According to HSE06, the (101) surface of Sc2NiAl4Si2 (I4/mmm) (7.8 Å film) has a work function of 4.24 eV.